the Bethe-Salpeter equation (on r²SCAN's bands) gives K2SnO3 [Pnma, No. 62] a BSE-calculated electron–hole binding energy of the lowest-lying spin-singlet exciton of 0.852 eV, an energy separation from S1 to the first bright excitonic state of 0.000 meV, an energy of the first non-dark singlet exciton relative to the lowest singlet of 0.000 meV, a total oscillator strength density of the lowest-lying bright exciton of 0.45 per nm³, a first bright exciton's oscillator strength in its most strongly absorbed polarisation of 1.4 per nm³ and an exciton singlet–triplet splitting of 210.2 meV.